Simulation summary

Formula, Space group, Theory, Small-sphere absorption in water over the 400–700 nm range [μm²/μm³], Small-sphere absorption in water over the 700–1350 nm range [μm²/μm³]
Mg3In13, "P4/mmm, no. 123", r²SCAN, 3.4, 0.78